Simulation summary

With DFT (PBEsol), we obtain for Os_Fe in Mn3FeAl4 in P4/mmm, no. 123 (substituted fraction x = 1/4) a substitution energy of 0.26 eV.
With LDA+SOC, we obtain for Cu3AsS4 in P-43m, no. 215 a density of states within about 0.4 eV of the Fermi energy of 0.396 states/eV per atom.
With r²SCAN+SOC, we obtain for the Ti3Te(111) surface in Pm-3m, no. 221 (d_slab = 9.4 Å) a surface energy of 1.30 J m⁻².
With rev-vdW-DF2, we obtain for a neutral Te vacancy (site 1 of 9) in BiSb5Te9 in P3m1 (45-atom cell, from the pure elements) a formation enthalpy of 1.50 eV.
Calculations on S_O in eulytite (bismuth orthosilicate) (substituted fraction x = 1/24) with HSE06 hybrid DFT yield a lattice parameter along the a axis of 10.49 Å, a mean separation between the doped site and its nearest neighbour (NN) of 2.104 Å and a per-atom volume change ΔV/V_0 of 3.751 %.
With r2SCAN meta-GGA, we obtain for the Mg5Sc3(100) surface in I4/mmm, no. 139 (d_slab = 10.0 Å) a workfunction of 3.68 eV.
Calculations on Rb6AsBi in P-6m2 with HSE06 hybrid DFT yield a calculated density of 3.446 g/cm3, an average nearest-neighbor distance ⟨d_NN⟩ of 3.618 Å, a lattice parameter along the a axis of 6.310 Å, a c-axis lattice parameter of 11.13 Å and a mean bond length at the Rb site for 3-fold coordination of 3.773 Å.
Calculations on the CuBiS2(100) surface in Fdd2, no. 43 (d_slab = 7.6 Å) with HSEsol yield an ionization potential (IP) of 5.04 eV.
With r²SCAN+SOC, we obtain for neutral Ti_Pd (12-fold site) in TiPd5Si in P4/mmm, no. 123 (28-atom supercell, elemental reference states) (remark: doubtful: it includes the strain energy of another functional's geometry) a formation enthalpy of 1.17 eV.
With PET-OMAD-S (machine-learned potential), we obtain for Nb_Ti (site 1 of 3) in Ti5RuFe4 in P4/mmm, no. 123 (substituted fraction x = 1/20) a substitution energy of 0.85 eV.
Calculations on Ge substituting for Bi in Ni5GaBi in P4/mmm (1 in 4) with MACE-MPA-0 (machine-learned potential) yield a substitution energy of -0.52 eV.
Calculations on Fe2Sn3Pb in Fmm2, no. 42 with r2SCAN meta-GGA yield a formation enthalpy of 0.19 eV atom⁻¹.
With r2SCAN meta-GGA, we obtain for an isolated sheet of TaMn2S6 in C2/m, no. 12 (1L nanosheet) a density of states within about 0.2 eV of the Fermi energy of 0.357 states/eV per atom, a spin polarization near the Fermi level of -58.91 % and a maximum site-projected spin moment of 2.822 μ_B.
With DFT (PBEsol), we obtain for Sr4RhAu in P4/mmm a volume of 33.0 Å^3/atom.
With DFT (PBEsol), we obtain for P_C in Sc4GeC2Bi in P-6m2, no. 187 (substituted fraction x = 1/8) (remark: doubtful: the cells may differ in a second way, such as a distortion that only some of them made, so their differences needn't come from the stated change) a density of states within about 0.4 eV of the Fermi energy of 0.315 states/eV per atom.
With HSE06 hybrid DFT, we obtain for Hf_Nb (site 2 of 4) in Nb4MoCN4 in P3m1, no. 156 (substituted fraction x = 1/16) a substitution energy of 0.20 eV.
With r2SCAN meta-GGA, we obtain for a (10-10)-cut slab of Zr2NiZn3 (roughly 9 angstroms thick, using the ordered phase's crystallographic axes, outermost zinc atoms replaced by silver) (remark: doubtful) a workfunction of 3.74 eV.
With rVV10, we obtain for an isolated sheet of Sn2Pt2SSe7 in Cm, no. 8 (1L nanosheet) an energy of cleavage of 0.45 J m⁻².
Calculations on a neutral Sc-on-Al antisite in YSc2Al in P4/mmm (32-atom cell, from the pure elements) with DFT (PBEsol) yield a formation enthalpy of 1.60 eV.
Calculations on La4SnPbGe4 in P4/m, no. 83 with MS-PBEl yield a calculated electronic band gap of 0.00 eV.
With MS0, we obtain for the (100) surface of PbSnSe2 in P4/nmm (8.7 Å film) (remark: doubtful: it includes the strain energy of another functional's geometry) a surface energy of 0.23 J m⁻².
With PBEsol+DMFT, we obtain for the (0001) surface of V2Ru in P-3m1 (13.3 Å film) a long-time d-shell moment in the paramagnet (maximum over sites) of 0.523 μ_B, a maximum equal-time d-shell moment of 2.032 μ_B and an effective mass enhancement of 1.309.
With r2SCAN meta-GGA, we obtain for Mn_Cr in TaCrGa in C2/m, no. 12 (substituted fraction x = 1/12) a density of states within about 0.4 eV of the Fermi energy of 0.691 states/eV per atom.
Calculations on Cs2ZnCl4F in P4/mmm, no. 123 with TM (remark: doubtful: it includes the strain energy of another functional's geometry) yield an energy of mixing ΔE_mix (reference states: Cs2ZnF5 and Cs2ZnCl5, both in space group P4/mmm) of 27.75 meV atom⁻¹.
Calculations on Cs3Tl2GaO6 in C2/m with DFT-LDA (remark: doubtful: it includes the strain energy of another functional's geometry) yield an energy of mixing ΔE_mix (reference states: CsTlO2 and CsGaO2, both in space group R-3m) of 6.599 meV atom⁻¹.
Calculations on U4CoPt3Sn2 in Amm2, no. 38 with DFT (PBEsol) (remark: doubtful: the cell and its end members may not have kept one structure) yield an energy of mixing ΔE_mix (reference states: U2Co2Sn and U2Pt2Sn, both in space group P4/mbm) of 8.014 meV atom⁻¹.
With rVV10, we obtain for an isolated sheet of Sb4S3Te3 in P2/m, no. 10 (N = 2 layers) (remark: doubtful: the cells may differ in a second way, such as a distortion that only some of them made, so their differences needn't come from the stated change) an electron affinity χ of 5.09 eV.
Calculations on Ta_Ti (next to 6 Ga, 2 Ti and 4 Zn) in Ti5Zn2Ga5 in C2/m, no. 12 (20% Ta substitution) with DFT (PBEsol) yield a density of states within about 0.4 eV of the Fermi energy of 0.570 states/eV per atom.
Calculations on the Ga2AlPAs2(010) surface in Imm2, no. 44 (d_slab = 5.9 Å) with HSE06@PBE yield an ionization potential (IP) of 5.64 eV.
Calculations on Na10Pd5S9O in Cm, no. 8 (close dopant pair) with HSE06 hybrid DFT yield a calculated largest eigenvalue gap in the neighborhood of the Fermi level of 2.122 eV and a calculated ε(lowest unoccupied) − ε(highest occupied) of 2.122 eV.
Calculations on the (11-20) surface of LiRuO3 in R3c (10.0 Å film) with DFT (PBEsol) yield a surface energy of 1.17 J m⁻².
Calculations on Si_Ge in Sc4Ge2Sb in I-42d, no. 122 (substituted fraction x = 1/8) with DFT (PBEsol) yield a density of states within about 0.4 eV of the Fermi energy of 0.731 states/eV per atom.